Calculated properties

## GeSi₂ (space group Cm), Mg_Si defect (site 3 of 8), 6.25% Mg-doped
SCAN results
calculated HOMO-LUMO energy gap ΔE_HL: 0.000 eV

## TaNbO5 (space group P2/m), neutral Ta vacancy, 28-atom cell, from the pure elements
SevenNet-0 (machine-learned potential) results
defect formation enthalpy ΔH_f: 17.89 eV